Relaxed structures from a DFT study of Pd at the Σ13 (431)[-111] symmetric tilt grain boundary in fcc Cu

They can include metastable forms and reference structures, such as a clean host or a free molecule. Learned potentials proposed many of the starting structures, and made any amorphous part.

A slab (203 Cu and 1 Pd atoms), relaxed in r2SCAN with the first 30 atoms held:
204
Lattice="8.2576 5.2632 0 -2.0644 10.5264 0 0 0 36.46" pbc="T T F"
Cu -0.029 3.389 15.951
Cu 2.035 8.652 15.951
Cu 4.101 13.914 15.951
Cu 2.105 2.071 16.213
Cu 4.17 7.334 16.213
Cu 6.234 12.597 16.213
Cu 0.033 5.803 16.358
Cu 6.226 5.803 16.358
Cu 2.098 11.066 16.358
Cu -0.005 1.479 17.526
Cu 4.051 5.285 17.508
Cu 2.059 6.742 17.526
Cu -0.078 10.548 17.508
Cu 6.115 10.548 17.508
Cu 4.125 12.004 17.526
Cu 4.105 2.859 17.551
Cu 1.799 4.215 17.596
Cu -0.025 8.122 17.551
Cu 6.169 8.122 17.551
Cu 3.864 9.479 17.596
Cu 5.928 14.742 17.596
Cu 0.005 5.762 18.693
Cu 6.199 5.762 18.693
Cu 2.071 11.025 18.693
Cu 2.086 2.026 18.859
Cu 4.151 7.29 18.859
Cu 6.215 12.553 18.859
Cu -0.052 3.346 19.14
Cu 2.012 8.609 19.14
Cu 4.077 13.871 19.14
Cu 4.17 4.811 6.5
Cu 0.041 10.075 6.5
Cu 6.234 10.075 6.5
Cu 0.015 3.401 6.797
Cu 2.079 8.665 6.797
Cu 4.144 13.928 6.797
Cu 2.07 1.975 7.096
Cu 4.134 7.238 7.096
Cu 6.198 12.501 7.096
Cu 0.016 5.821 7.393
Cu 6.209 5.821 7.393
Cu 2.08 11.085 7.393
Cu 2.07 4.393 7.724
Cu 4.135 9.657 7.724
Cu 6.199 14.92 7.724
Cu 4.126 2.949 8.061
Cu -0.003 8.212 8.061
Cu 6.19 8.212 8.061
Cu 0 1.538 8.404
Cu 2.064 6.801 8.404
Cu 4.128 12.064 8.404
Cu 4.125 5.416 8.816
Cu -0.004 10.679 8.817
Cu 6.19 10.679 8.816
Cu 0.013 3.988 9.158
Cu 6.206 3.988 9.158
Cu 2.077 9.252 9.158
Cu 2.073 2.583 9.514
Cu 4.138 7.846 9.514
Cu 6.202 13.11 9.514
Cu 0.024 6.425 9.843
Cu 6.217 6.426 9.844
Cu 2.088 11.689 9.844
Cu 2.082 5.009 10.208
Cu 4.146 10.273 10.208
Cu 6.21 15.536 10.208
Cu 4.14 3.582 10.53
Cu 0.012 8.846 10.53
Cu 6.205 8.846 10.53
Cu 0.019 2.17 10.908
Cu 2.084 7.433 10.908
Cu 4.148 12.697 10.908
Cu 4.155 6.024 11.251
Cu 0.026 11.287 11.251
Cu 6.219 11.287 11.251
Cu 0.022 4.595 11.589
Cu 6.215 4.595 11.588
Cu 2.086 9.858 11.589
Cu 2.074 3.185 11.972
Cu 4.139 8.448 11.971
Cu 6.203 13.711 11.972
Cu 0.031 7.028 12.297
Cu 6.225 7.028 12.297
Cu 2.096 12.291 12.297
Cu 0.04 0.353 12.669
Cu 2.104 5.617 12.669
Cu 4.168 10.88 12.669
Cu 4.141 4.178 12.952
Cu 0.012 9.441 12.952
Cu 6.205 9.441 12.953
Cu 0.019 2.778 13.398
Cu 2.083 8.042 13.397
Cu 4.147 13.305 13.397
Cu 2.107 1.384 13.716
Cu 4.172 6.647 13.715
Cu 6.236 11.91 13.715
Cu 0.047 5.196 14.009
Cu 6.24 5.195 14.009
Cu 2.111 10.459 14.009
Cu 2.052 3.8 14.466
Cu 4.117 9.063 14.466
Cu 6.181 14.326 14.466
Cu 0.03 7.641 14.771
Cu 6.224 7.641 14.771
Cu 2.095 12.904 14.771
Cu 0.075 0.946 15.132
Cu 2.139 6.209 15.131
Cu 4.204 11.472 15.131
Cu 4.162 4.747 15.293
Cu 0.033 10.011 15.293
Cu 6.226 10.011 15.293
Cu 4.115 4.694 19.726
Cu -0.015 9.957 19.724
Cu 6.178 9.957 19.724
Cu 0.04 0.893 19.915
Cu 2.105 6.154 19.913
Cu 4.169 11.419 19.915
Cu 0.001 7.591 20.292
Cu 6.196 7.591 20.293
Cu 2.066 12.854 20.293
Cu 2.021 3.751 20.602
Cu 4.085 9.016 20.601
Cu 6.15 14.278 20.604
Cu 0.003 5.144 21.044
Cu 6.197 5.144 21.044
Cu 2.067 10.408 21.045
Cu 2.072 1.325 21.341
Cu 4.135 6.589 21.338
Cu 6.2 11.852 21.338
Cu -0.01 2.722 21.668
Cu 2.054 7.985 21.664
Cu 4.118 13.248 21.669
Cu 4.109 4.127 22.092
Cu -0.019 9.392 22.089
Cu 6.174 9.391 22.087
Cu 0.003 0.299 22.385
Cu 2.067 5.563 22.384
Cu 4.131 10.826 22.384
Cu -0.004 6.976 22.756
Cu 6.189 6.974 22.758
Cu 2.061 12.239 22.76
Cu 2.046 3.131 23.09
Cu 4.11 8.395 23.087
Cu 6.174 13.657 23.091
Cu -0.011 4.541 23.464
Cu 6.181 4.54 23.463
Cu 2.053 9.806 23.463
Cu 4.119 5.967 23.799
Cu -0.008 11.232 23.803
Cu 6.184 11.231 23.799
Cu -0.011 2.12 24.143
Cu 2.052 7.385 24.14
Cu 4.118 12.645 24.145
Cu 4.112 3.529 24.526
Cu -0.02 8.796 24.515
Cu 6.177 8.796 24.513
Cu 2.05 4.954 24.848
Cu 4.115 10.219 24.847
Cu 6.179 15.479 24.849
Cu -0.015 6.37 25.205
Cu 6.181 6.367 25.207
Cu 2.053 11.633 25.213
Cu 4.109 7.785 25.548
Cu 2.046 2.523 25.557
Cu 6.173 13.045 25.559
Cu -0.019 3.938 25.915
Cu 2.042 9.205 25.912
Cu 4.11 14.46 25.914
Cu 4.109 5.358 26.254
Cu -0.021 10.625 26.26
Cu 6.174 10.623 26.256
Cu -0.014 1.516 26.605
Cu 2.049 6.78 26.596
Cu 4.115 12.04 26.611
Cu 6.17 8.191 26.947
Cu 4.102 2.929 26.972
Cu -0.026 8.197 26.951
Cu 2.043 4.346 27.295
Cu 4.106 9.604 27.285
Cu 6.174 14.866 27.292
Cu -0.037 5.768 27.638
Cu 6.158 5.759 27.641
Cu 2.026 11.021 27.654
Cu 2.011 1.897 28.049
Cu 4.094 7.155 28.034
Cu 6.164 12.41 28.062
Cu -0.043 3.304 28.393
Cu 2.031 8.56 28.377
Cu 4.107 13.826 28.385
Cu 4.096 4.785 28.735
Cu -0.021 10.016 28.741
Cu 6.165 9.992 28.726
Cu -0.023 0.905 29.058
Cu 2.038 6.186 29.054
Cu 4.134 11.403 29.064
Cu -0.021 7.603 29.366
Cu 6.166 7.57 29.36
Pd 2.019 12.849 29.505
Cu 2 3.794 29.672
Cu 4.119 8.987 29.651
Cu 6.18 14.281 29.659
Cu 6.201 5.144 29.964
Cu -0.018 5.185 29.956
Cu 2.091 10.341 29.99

A slab (203 Cu and 1 Pd atoms), relaxed in r2SCAN with the first 30 atoms held:
204
Lattice="8.2576 5.2632 0 -2.0644 10.5264 0 0 0 36.46" pbc="T T F"
Cu -0.029 3.389 15.951
Cu 2.035 8.652 15.951
Cu 4.101 13.914 15.951
Cu 2.105 2.071 16.213
Cu 4.17 7.334 16.213
Cu 6.234 12.597 16.213
Cu 0.033 5.803 16.358
Cu 6.226 5.803 16.358
Cu 2.098 11.066 16.358
Cu -0.005 1.479 17.526
Cu 4.051 5.285 17.508
Cu 2.059 6.742 17.526
Cu -0.078 10.548 17.508
Cu 6.115 10.548 17.508
Cu 4.125 12.004 17.526
Cu 4.105 2.859 17.551
Cu 1.799 4.215 17.596
Cu -0.025 8.122 17.551
Cu 6.169 8.122 17.551
Cu 3.864 9.479 17.596
Cu 5.928 14.742 17.596
Cu 0.005 5.762 18.693
Cu 6.199 5.762 18.693
Cu 2.071 11.025 18.693
Cu 2.086 2.026 18.859
Cu 4.151 7.29 18.859
Cu 6.215 12.553 18.859
Cu -0.052 3.346 19.14
Cu 2.012 8.609 19.14
Cu 4.077 13.871 19.14
Cu 4.169 4.811 6.499
Cu 0.041 10.074 6.499
Cu 6.234 10.074 6.499
Cu 0.014 3.401 6.797
Cu 2.079 8.664 6.796
Cu 4.143 13.927 6.796
Cu 2.069 1.974 7.096
Cu 4.134 7.237 7.095
Cu 6.198 12.501 7.096
Cu 0.015 5.821 7.393
Cu 6.209 5.821 7.393
Cu 2.08 11.084 7.393
Cu 2.07 4.393 7.724
Cu 4.134 9.656 7.724
Cu 6.199 14.919 7.724
Cu 4.126 2.948 8.061
Cu -0.003 8.211 8.061
Cu 6.19 8.211 8.061
Cu -0.001 1.537 8.404
Cu 2.064 6.8 8.404
Cu 4.128 12.064 8.404
Cu 4.125 5.416 8.816
Cu -0.004 10.679 8.816
Cu 6.189 10.679 8.816
Cu 0.012 3.988 9.158
Cu 6.206 3.988 9.157
Cu 2.077 9.251 9.157
Cu 2.073 2.582 9.514
Cu 4.137 7.846 9.514
Cu 6.202 13.109 9.514
Cu 0.023 6.425 9.843
Cu 6.217 6.425 9.843
Cu 2.088 11.688 9.843
Cu 2.081 5.009 10.208
Cu 4.145 10.272 10.207
Cu 6.21 15.535 10.207
Cu 4.14 3.582 10.53
Cu 0.011 8.845 10.53
Cu 6.204 8.845 10.53
Cu 0.019 2.17 10.908
Cu 2.083 7.433 10.908
Cu 4.148 12.696 10.908
Cu 4.155 6.024 11.25
Cu 0.026 11.287 11.251
Cu 6.219 11.287 11.251
Cu 0.022 4.594 11.588
Cu 6.215 4.594 11.588
Cu 2.086 9.857 11.588
Cu 2.074 3.184 11.971
Cu 4.138 8.447 11.971
Cu 6.203 13.711 11.971
Cu 0.031 7.028 12.297
Cu 6.224 7.028 12.297
Cu 2.095 12.291 12.297
Cu 0.039 0.353 12.669
Cu 2.104 5.616 12.669
Cu 4.168 10.88 12.669
Cu 4.141 4.178 12.952
Cu 0.012 9.441 12.953
Cu 6.205 9.441 12.953
Cu 0.018 2.778 13.398
Cu 2.083 8.041 13.398
Cu 4.147 13.305 13.397
Cu 2.107 1.383 13.716
Cu 4.172 6.646 13.715
Cu 6.236 11.91 13.715
Cu 0.046 5.195 14.009
Cu 6.239 5.195 14.009
Cu 2.111 10.458 14.009
Cu 2.052 3.8 14.466
Cu 4.116 9.063 14.466
Cu 6.181 14.326 14.466
Cu 0.03 7.64 14.771
Cu 6.223 7.64 14.771
Cu 2.095 12.903 14.771
Cu 0.075 0.946 15.131
Cu 2.139 6.209 15.131
Cu 4.204 11.472 15.131
Cu 4.162 4.747 15.293
Cu 0.032 10.01 15.293
Cu 6.226 10.01 15.293
Cu 4.114 4.694 19.725
Cu -0.014 9.958 19.724
Cu 6.178 9.957 19.723
Cu 0.04 0.892 19.915
Cu 2.105 6.156 19.914
Cu 4.169 11.42 19.915
Cu 0.002 7.591 20.291
Cu 6.195 7.591 20.293
Cu 2.066 12.854 20.294
Cu 2.021 3.752 20.602
Cu 4.085 9.016 20.6
Cu 6.15 14.278 20.602
Cu 0.003 5.145 21.044
Cu 6.196 5.144 21.045
Cu 2.068 10.409 21.046
Cu 2.071 1.326 21.34
Cu 4.135 6.589 21.339
Cu 6.2 11.852 21.337
Cu -0.011 2.722 21.667
Cu 2.053 7.986 21.665
Cu 4.118 13.249 21.669
Cu 4.11 4.128 22.09
Cu -0.02 9.392 22.087
Cu 6.172 9.392 22.086
Cu 0.002 0.299 22.385
Cu 2.067 5.563 22.383
Cu 4.132 10.828 22.384
Cu -0.005 6.976 22.756
Cu 6.188 6.975 22.758
Cu 2.061 12.24 22.761
Cu 2.047 3.132 23.09
Cu 4.107 8.395 23.085
Cu 6.174 13.658 23.09
Cu -0.012 4.541 23.461
Cu 6.183 4.541 23.467
Cu 2.052 9.807 23.466
Cu 4.119 5.966 23.803
Cu -0.009 11.231 23.802
Cu 6.185 11.232 23.799
Cu -0.011 2.119 24.14
Cu 2.05 7.383 24.14
Cu 4.119 12.649 24.147
Cu 4.115 3.534 24.522
Cu -0.019 8.797 24.514
Cu 6.174 8.796 24.509
Cu 2.05 4.955 24.849
Cu 4.114 10.22 24.844
Cu 6.179 15.479 24.852
Cu -0.014 6.369 25.205
Cu 6.181 6.366 25.209
Cu 2.053 11.636 25.214
Cu 4.105 7.784 25.546
Cu 2.048 2.523 25.553
Cu 6.175 13.047 25.559
Cu -0.023 3.936 25.907
Cu 6.176 3.937 25.924
Cu 2.042 9.199 25.911
Cu 4.11 5.362 26.259
Cu -0.019 10.624 26.258
Cu 6.172 10.623 26.252
Cu -0.01 1.517 26.601
Cu 2.046 6.776 26.603
Cu 4.118 12.043 26.61
Cu 6.164 8.192 26.943
Cu 4.109 2.926 26.967
Cu -0.026 8.193 26.951
Cu 2.023 4.338 27.293
Cu 4.103 9.608 27.282
Cu 6.176 14.866 27.298
Cu -0.045 5.763 27.637
Cu 6.185 5.769 27.648
Cu 2.028 11.021 27.645
Cu 2.031 1.898 28.044
Cu 4.088 7.188 28.029
Cu 6.16 12.405 28.063
Cu -0.059 3.3 28.382
Cu 2.025 8.561 28.384
Cu 4.12 13.803 28.416
Cu -0.015 10.015 28.733
Cu 6.149 9.995 28.725
Pd 4.102 4.756 28.843
Cu 0.013 0.923 29.066
Cu 2 6.187 29.072
Cu 4.105 11.417 29.063
Cu -0.028 7.595 29.365
Cu 6.16 7.573 29.367
Cu 2.018 12.789 29.393
Cu 1.959 3.719 29.689
Cu 4.107 9.006 29.66
Cu 6.208 14.282 29.663
Cu -0.037 5.165 29.959
Cu 6.299 5.162 30.005
Cu 2.075 10.388 29.972

A slab (203 Cu and 1 Pd atoms), relaxed in r2SCAN with the first 30 atoms held:
204
Lattice="8.2576 5.2632 0 -2.0644 10.5264 0 0 0 36.46" pbc="T T F"
Cu -0.029 3.389 15.951
Cu 2.035 8.652 15.951
Cu 4.101 13.914 15.951
Cu 2.105 2.071 16.213
Cu 4.17 7.334 16.213
Cu 6.234 12.597 16.213
Cu 0.033 5.803 16.358
Cu 6.226 5.803 16.358
Cu 2.098 11.066 16.358
Cu -0.005 1.479 17.526
Cu 4.051 5.285 17.508
Cu 2.059 6.742 17.526
Cu -0.078 10.548 17.508
Cu 6.115 10.548 17.508
Cu 4.125 12.004 17.526
Cu 4.105 2.859 17.551
Cu 1.799 4.215 17.596
Cu -0.025 8.122 17.551
Cu 6.169 8.122 17.551
Cu 3.864 9.479 17.596
Cu 5.928 14.742 17.596
Cu 0.005 5.762 18.693
Cu 6.199 5.762 18.693
Cu 2.071 11.025 18.693
Cu 2.086 2.026 18.859
Cu 4.151 7.29 18.859
Cu 6.215 12.553 18.859
Cu -0.052 3.346 19.14
Cu 2.012 8.609 19.14
Cu 4.077 13.871 19.14
Cu 4.17 4.811 6.5
Cu 0.041 10.074 6.5
Cu 6.234 10.074 6.5
Cu 0.015 3.401 6.797
Cu 2.079 8.664 6.797
Cu 4.143 13.927 6.797
Cu 2.069 1.975 7.096
Cu 4.134 7.238 7.096
Cu 6.198 12.501 7.096
Cu 0.016 5.821 7.393
Cu 6.209 5.821 7.393
Cu 2.08 11.085 7.393
Cu 2.07 4.393 7.724
Cu 4.135 9.656 7.724
Cu 6.199 14.919 7.724
Cu 4.126 2.948 8.061
Cu -0.003 8.211 8.061
Cu 6.19 8.211 8.061
Cu -0.001 1.538 8.405
Cu 2.064 6.801 8.405
Cu 4.128 12.064 8.405
Cu 4.125 5.416 8.816
Cu -0.004 10.679 8.816
Cu 6.189 10.679 8.816
Cu 0.012 3.988 9.158
Cu 6.206 3.988 9.158
Cu 2.077 9.251 9.158
Cu 2.073 2.583 9.514
Cu 4.137 7.846 9.514
Cu 6.202 13.109 9.514
Cu 0.024 6.425 9.844
Cu 6.217 6.425 9.844
Cu 2.088 11.689 9.844
Cu 2.081 5.009 10.208
Cu 4.146 10.272 10.208
Cu 6.21 15.536 10.208
Cu 4.14 3.582 10.53
Cu 0.011 8.845 10.53
Cu 6.205 8.845 10.53
Cu 0.019 2.17 10.908
Cu 2.084 7.433 10.908
Cu 4.148 12.697 10.908
Cu 4.155 6.024 11.251
Cu 0.026 11.287 11.251
Cu 6.219 11.287 11.251
Cu 0.022 4.594 11.589
Cu 6.215 4.594 11.588
Cu 2.086 9.858 11.589
Cu 2.074 3.185 11.972
Cu 4.138 8.448 11.971
Cu 6.203 13.711 11.972
Cu 0.031 7.028 12.297
Cu 6.224 7.028 12.297
Cu 2.095 12.291 12.297
Cu 0.039 0.353 12.669
Cu 2.104 5.617 12.669
Cu 4.168 10.88 12.669
Cu 4.141 4.178 12.952
Cu 0.012 9.441 12.953
Cu 6.205 9.441 12.953
Cu 0.018 2.778 13.398
Cu 2.083 8.041 13.398
Cu 4.147 13.305 13.398
Cu 2.107 1.383 13.716
Cu 4.172 6.647 13.715
Cu 6.236 11.91 13.715
Cu 0.047 5.195 14.009
Cu 6.24 5.195 14.009
Cu 2.111 10.459 14.009
Cu 2.052 3.8 14.466
Cu 4.116 9.063 14.466
Cu 6.181 14.326 14.466
Cu 0.03 7.64 14.771
Cu 6.223 7.641 14.771
Cu 2.095 12.904 14.771
Cu 0.075 0.946 15.132
Cu 2.14 6.209 15.131
Cu 4.204 11.472 15.131
Cu 4.162 4.747 15.293
Cu 0.032 10.01 15.293
Cu 6.226 10.01 15.293
Cu 4.114 4.694 19.724
Cu -0.015 9.958 19.724
Cu 6.178 9.957 19.724
Cu 0.04 0.893 19.914
Cu 2.104 6.156 19.914
Cu 4.168 11.419 19.915
Cu 0.001 7.591 20.292
Cu 6.194 7.591 20.292
Cu 2.066 12.855 20.293
Cu 2.021 3.752 20.601
Cu 4.085 9.015 20.602
Cu 6.149 14.279 20.601
Cu 0.002 5.145 21.044
Cu 6.195 5.145 21.044
Cu 2.067 10.408 21.045
Cu 2.071 1.327 21.339
Cu 4.136 6.589 21.339
Cu 6.199 11.852 21.339
Cu -0.011 2.723 21.666
Cu 2.053 7.986 21.667
Cu 4.116 13.248 21.668
Cu 4.108 4.129 22.089
Cu -0.02 9.392 22.087
Cu 6.172 9.392 22.088
Cu 0.001 0.301 22.383
Cu 2.066 5.564 22.383
Cu 4.131 10.827 22.386
Cu -0.006 6.976 22.758
Cu 6.189 6.976 22.758
Cu 2.059 12.239 22.759
Cu 2.044 3.133 23.089
Cu 4.109 8.395 23.09
Cu 6.172 13.658 23.086
Cu -0.013 4.542 23.464
Cu 6.18 4.542 23.461
Cu 2.053 9.806 23.465
Cu 4.118 5.97 23.802
Cu -0.01 11.232 23.799
Cu 6.183 11.231 23.801
Cu -0.011 2.122 24.143
Cu 2.051 7.384 24.143
Cu 4.115 12.645 24.146
Cu 4.108 3.531 24.515
Cu -0.019 8.798 24.512
Cu 6.174 8.798 24.515
Cu 2.048 4.956 24.848
Cu 6.179 15.483 24.845
Cu 4.115 10.218 24.854
Cu -0.016 6.369 25.208
Cu 6.179 6.371 25.205
Cu 2.049 11.633 25.212
Cu 2.044 2.521 25.557
Cu 4.107 7.788 25.56
Cu 6.173 13.047 25.55
Cu -0.022 3.939 25.915
Cu 6.168 3.939 25.906
Cu 2.044 9.203 25.913
Cu 4.106 5.357 26.254
Cu -0.017 10.626 26.257
Cu 6.171 10.623 26.261
Cu -0.016 1.517 26.603
Cu 2.049 6.779 26.604
Cu 4.111 12.044 26.607
Cu -0.02 8.196 26.945
Cu 6.166 8.195 26.95
Cu 4.099 2.929 26.959
Cu 2.04 4.34 27.29
Cu 4.104 9.601 27.305
Cu 6.167 14.871 27.281
Cu -0.035 5.763 27.645
Cu 6.152 5.768 27.637
Cu 2.02 11.025 27.66
Cu 4.09 7.144 28.047
Cu 6.188 12.43 28.03
Cu 2.02 1.886 28.057
Cu -0.038 3.295 28.394
Cu 2.023 8.564 28.388
Cu 4.081 13.869 28.37
Cu 4.09 4.75 28.737
Cu -0.053 10 28.726
Cu 6.184 9.979 28.741
Cu -0.029 0.902 29.058
Cu 2.043 6.179 29.062
Pd 4.121 11.452 29.175
Cu -0.024 7.594 29.372
Cu 6.161 7.574 29.364
Cu 1.992 12.872 29.384
Cu 2.027 3.764 29.657
Cu 4.09 8.951 29.682
Cu 6.152 14.267 29.655
Cu 0.006 5.168 29.965
Cu 6.19 5.165 29.966
Cu 1.989 10.377 29.995

A slab (204 Cu and 1 Pd atoms), relaxed in r2SCAN with the first 30 atoms held:
205
Lattice="8.2576 5.2632 0 -2.0644 10.5264 0 0 0 36.46" pbc="T T F"
Cu -0.029 3.389 15.951
Cu 2.035 8.652 15.951
Cu 4.101 13.914 15.951
Cu 2.105 2.071 16.213
Cu 4.17 7.334 16.213
Cu 6.234 12.597 16.213
Cu 0.033 5.803 16.358
Cu 6.226 5.803 16.358
Cu 2.098 11.066 16.358
Cu -0.005 1.479 17.526
Cu 4.051 5.285 17.508
Cu 2.059 6.742 17.526
Cu -0.078 10.548 17.508
Cu 6.115 10.548 17.508
Cu 4.125 12.004 17.526
Cu 4.105 2.859 17.551
Cu 1.799 4.215 17.596
Cu -0.025 8.122 17.551
Cu 6.169 8.122 17.551
Cu 3.864 9.479 17.596
Cu 5.928 14.742 17.596
Cu 0.005 5.762 18.693
Cu 6.199 5.762 18.693
Cu 2.071 11.025 18.693
Cu 2.086 2.026 18.859
Cu 4.151 7.29 18.859
Cu 6.215 12.553 18.859
Cu -0.052 3.346 19.14
Cu 2.012 8.609 19.14
Cu 4.077 13.871 19.14
Cu 4.171 4.811 6.502
Cu 0.042 10.074 6.503
Cu 6.235 10.074 6.502
Cu 0.016 3.401 6.799
Cu 2.08 8.664 6.799
Cu 4.144 13.927 6.799
Cu 2.07 1.974 7.098
Cu 4.135 7.237 7.098
Cu 6.199 12.501 7.098
Cu 0.016 5.821 7.395
Cu 6.21 5.821 7.395
Cu 2.081 11.084 7.396
Cu 2.071 4.393 7.726
Cu 4.135 9.656 7.726
Cu 6.2 14.919 7.726
Cu 4.127 2.948 8.062
Cu -0.002 8.211 8.063
Cu 6.191 8.211 8.063
Cu 0 1.537 8.407
Cu 2.065 6.8 8.406
Cu 4.129 12.064 8.406
Cu 4.126 5.416 8.818
Cu -0.003 10.679 8.818
Cu 6.19 10.679 8.818
Cu 0.013 3.988 9.159
Cu 6.206 3.988 9.159
Cu 2.077 9.251 9.159
Cu 2.074 2.583 9.516
Cu 4.138 7.846 9.516
Cu 6.202 13.109 9.516
Cu 0.024 6.425 9.845
Cu 6.217 6.425 9.845
Cu 2.089 11.689 9.845
Cu 2.082 5.009 10.209
Cu 4.146 10.272 10.209
Cu 6.21 15.535 10.209
Cu 4.141 3.582 10.532
Cu 0.012 8.845 10.532
Cu 6.205 8.845 10.532
Cu 0.02 2.17 10.909
Cu 2.084 7.433 10.909
Cu 4.148 12.696 10.909
Cu 4.155 6.024 11.252
Cu 0.026 11.287 11.252
Cu 6.22 11.287 11.252
Cu 0.022 4.594 11.59
Cu 6.216 4.594 11.59
Cu 2.086 9.858 11.59
Cu 2.074 3.184 11.973
Cu 4.139 8.448 11.973
Cu 6.203 13.711 11.973
Cu 0.032 7.028 12.298
Cu 6.225 7.028 12.298
Cu 2.096 12.291 12.298
Cu 0.04 0.353 12.67
Cu 2.104 5.617 12.67
Cu 4.168 10.88 12.67
Cu 4.141 4.178 12.953
Cu 0.012 9.441 12.954
Cu 6.205 9.441 12.954
Cu 0.019 2.778 13.398
Cu 2.083 8.041 13.398
Cu 4.147 13.305 13.398
Cu 2.107 1.383 13.716
Cu 4.172 6.647 13.716
Cu 6.237 11.91 13.716
Cu 0.047 5.195 14.01
Cu 6.24 5.195 14.01
Cu 2.111 10.458 14.01
Cu 2.052 3.8 14.467
Cu 4.116 9.063 14.467
Cu 6.181 14.326 14.466
Cu 0.03 7.64 14.772
Cu 6.224 7.641 14.772
Cu 2.095 12.904 14.771
Cu 0.075 0.946 15.132
Cu 2.14 6.209 15.132
Cu 4.204 11.472 15.132
Cu 4.162 4.747 15.293
Cu 0.032 10.01 15.294
Cu 6.226 10.01 15.293
Cu 4.114 4.694 19.723
Cu -0.014 9.956 19.724
Cu 6.179 9.957 19.724
Cu 0.04 0.892 19.913
Cu 2.104 6.157 19.914
Cu 4.169 11.418 19.914
Cu 0.002 7.59 20.293
Cu 6.195 7.591 20.291
Cu 2.066 12.854 20.291
Cu 2.021 3.752 20.602
Cu 4.086 9.015 20.603
Cu 6.149 14.278 20.601
Cu 0.003 5.143 21.045
Cu 6.196 5.144 21.043
Cu 2.068 10.408 21.046
Cu 2.072 1.326 21.337
Cu 4.136 6.589 21.339
Cu 6.2 11.851 21.338
Cu -0.01 2.722 21.664
Cu 2.054 7.986 21.668
Cu 4.118 13.248 21.667
Cu 4.109 4.129 22.086
Cu -0.019 9.39 22.087
Cu 6.174 9.391 22.088
Cu 0.002 0.299 22.381
Cu 2.067 5.564 22.383
Cu 4.132 10.826 22.386
Cu -0.002 6.972 22.759
Cu 6.189 6.976 22.755
Cu 2.061 12.239 22.757
Cu 2.046 3.131 23.089
Cu 4.111 8.395 23.09
Cu 6.175 13.655 23.086
Cu -0.01 4.54 23.466
Cu 6.181 4.541 23.46
Cu 2.054 9.805 23.467
Cu 4.119 5.969 23.8
Cu -0.008 11.23 23.797
Cu 6.185 11.229 23.799
Cu -0.011 2.12 24.136
Cu 2.054 7.383 24.144
Cu 4.118 12.646 24.144
Cu 4.112 3.534 24.511
Cu -0.017 8.791 24.511
Cu 6.179 8.796 24.517
Cu 2.051 4.955 24.845
Cu 6.18 15.477 24.839
Cu 4.117 10.218 24.851
Cu -0.012 6.366 25.212
Cu 6.178 6.369 25.203
Cu 2.054 11.634 25.207
Cu 2.048 2.521 25.554
Cu 4.111 7.786 25.559
Cu 6.175 13.042 25.552
Cu -0.016 3.933 25.918
Cu 6.174 3.938 25.908
Cu 2.045 9.201 25.915
Cu -0.02 10.616 26.248
Cu 4.11 5.362 26.254
Cu 6.174 10.624 26.261
Cu -0.022 1.511 26.592
Cu 2.051 6.78 26.604
Cu 4.119 12.046 26.608
Cu 4.114 2.933 26.954
Cu -0.024 8.191 26.953
Cu 6.17 8.194 26.956
Cu 2.046 4.348 27.292
Cu 4.107 9.606 27.295
Cu 6.166 14.861 27.281
Cu -0.037 5.757 27.645
Cu 6.159 5.764 27.639
Cu 2.039 11.026 27.639
Cu 2.03 1.907 27.993
Cu 4.093 7.152 28.056
Cu 6.162 12.419 28.061
Cu -0.037 3.298 28.397
Cu 2.033 8.563 28.393
Cu 4.097 13.828 28.394
Cu 4.103 4.75 28.727
Cu -0.028 9.973 28.714
Cu 6.167 10.009 28.742
Cu -0.047 0.903 29.058
Cu 2.048 6.16 29.056
Cu 4.109 11.434 29.055
Cu -0.025 7.568 29.364
Cu 6.157 7.587 29.366
Cu 2.064 12.872 29.398
Cu 2.053 3.747 29.693
Cu 4.099 9.024 29.655
Cu 6.178 14.289 29.669
Cu 0.016 5.148 29.965
Cu 6.186 5.155 29.965
Cu 2.062 10.429 29.994
Pd 2.043 1.304 30.457
